Calculations on a Ga atom (bonded to 4 O; 3.01 Å from the defect) at interstitial H (charge +1; as a hydroxyl; nearest metals Ga at 2.3 Å, Ga at 2.4 Å, Ga at 2.7 Å, Ga at 2.7 Å and Ga at 3.0 Å) in Ga2O3 with an amorphous structure with r²SCAN (remark: not checked against measurements; a learned potential made the glass; without the cell's charged background, about 0.2 eV higher per unit of positive charge; with the core hole its sign may differ) yield an initial-state ΔBE(Ga 1s) vs. the Ga mean in the defect-free film of 0.17 eV and an initial-state Ga 1s core-level binding energy shift relative to the same atom in the defect-free structure of 0.10 eV.
Calculations on B trapped at a vacancy of Al in niobium trialuminide (I4/mmm, No. 139) (the lowest of the inequivalent Al sites) with r²SCAN+rVV10 on rescaled r²SCAN geometries (remark: not checked against measurements) yield a log10 of the vacancy concentration per host atom required to trap 50% of the B at 100 °C of -32.7, a log10 of the vacancy concentration per host atom required to trap 50% of the B at 400 °C of -18.8 and a log10 of the vacancy concentration per host atom required to trap 50% of the B at 800 °C of -12.5.
Calculations on the reaction 3/4 Co(s) + N2O(g) → 1/4 Co3O4(s) + N2(g) with rev-vdW-DF2 (remark: not checked against measurements) yield an electronic energy of reaction of -2.32 eV, a free energy change of the reaction at 200 °C, 1 bar of each gas of -2.25 eV, a free energy change of the reaction at 300 °C, 1 bar of each gas of -2.23 eV and a free energy change of the reaction at 400 °C, 1 bar of each gas of -2.21 eV.
With r²SCAN ΔSCF, we obtain for an In atom (with a share of the trapped electrons; neighbours O at 2.06, 2.15, 2.18 and 2.27 Å; nearest metal In at 2.82 Å; 2.25 Å from the defect) at an O vacancy holding one H (charge -1; as H on metal; the missing O was bonded to 3 In; nearest metals In at 1.7 Å, In at 2.0 Å, In at 2.3 Å, In at 2.9 Å and Zn at 3.4 Å) in a-In-Zn-O (cation ratio In:Zn = 5:1) (remark: not checked against measurements; a learned potential made the glass; the structure isn't a minimum in HSE06; it may ionize in a larger cell; metals trap two of the electrons, and in HSE06 such forms are almost never as stable as charge +1; without the cell's charged background, about 0.2 eV higher per unit of positive charge) an In 3d core-level shift (CLS) from the mean In binding energy in the pristine film of -0.43 eV.